DFT results

PET-OMat-S (machine-learned potential) run on Co₂RuNb (Amm2) finished: V/N = 13 Å3/atom
GGA-PBEsol run on IrFe₃ (P6₃/mmc) finished: V/N = 11 Å3/atom